First-principles data

Crystal & Theory & Surface energy per unit area [J m-2] & Threshold chemical potential for clearing [eV] & Mean surface stress ⟨f⟩ [N/m] & Chemical-potential margin to the nearest phase boundary [eV] & Segregation energy ΔE$_{seg}$ [eV] \\
\hline
Ga incorporated in Si(001) at ε = +3% under H exposure with Δμ(H) = −0.4 eV & VASP (PBE) & 0.656 & -0.960 & 0.278 & 0.23 & -0.455 \\
Si incorporated in Ge(001) at ε = +1.8% under Bi exposure with Δμ(Bi) = −0.08 eV & r2SCAN meta-GGA & 0.386 & -0.758 & -0.205 & 0.68 & 0.0765 \\
Sn incorporated in Ge(001) at ε = −1% under Sb exposure with Δμ(Sb) = −0.08 eV & our DFT code (r²SCAN) & 0.312 & -0.817 & 0.104 & 0.74 & -0.207 \\